{"compound": "alpha-quartz silica", "space_group": "P3_221, #154", "system": "silver atom occupying a silicon lattice site, charge 0, spin 1/2, about C2 symmetry, nucleus: O with 1 Si at 1.61 Å and 1 Ag at 1.89 Å, 2.83 Å from the atom with the most spin, mean of 2 alike", "method": "r2SCAN on HSE06 geometries", "remark": "HSE06, which gave the structure, may spread the hole too far", "¹⁷O quadrupole coupling constant [MHz]": -7.76, "site spin magnetisation (Voronoi-cell integration) [electrons]": -0.023}
{"compound": "a-InGaZnO4 (low density, 5.53 g/cc)", "system": "O atom (bonded to 2 Ga and 1 Zn; 2.50 Å from the defect) at interstitial H (charge +1; as a hydroxyl; nearest metals In at 2.5 Å, Zn at 2.6 Å, Zn at 2.8 Å, Ga at 2.9 Å and Zn at 3.2 Å)", "method": "LAK on r2SCAN geometries", "remark": "such values missed their lab check; a learned potential made the glass", "electric quadrupole coupling constant C_Q of the O-17 nucleus [MHz]": 4.40}
{"compound": "AlSb", "space_group": "F-43m", "system": "interstitial Mo", "method": "r2SCAN+rVV10", "remark": "the spin is unsure; a lower state may be missing", "N_unpaired (q = +2)": 2, "N_unpaired (q = +1)": 1, "N_unpaired (q = 0)": 0.0, "Mo local moment for q = +2 (PAW sphere) [Bohr magnetons]": 1.41, "Mo local moment for q = +1 (PAW sphere) [Bohr magnetons]": 0.72}
{"compound": "gaseous GeH3(OMe)", "system": "name: methoxygermane", "method": "binary-encounter-Bethe (BEB) theory on Hartree-Fock orbitals with an ωB97M-V threshold", "remark": "not checked against measurements", "electron-impact ionisation rate coefficient for Maxwellian electrons at kT = 2 eV [m³/s]": 1.5e-16, "electron-impact ionisation rate coefficient for Maxwellian electrons at kT = 3 eV [m³/s]": 1.4e-15, "electron-impact ionisation rate coefficient for Maxwellian electrons at kT = 5 eV [m³/s]": 1e-14, "electron-impact ionisation rate coefficient for Maxwellian electrons at kT = 10 eV [m³/s]": 5.6e-14}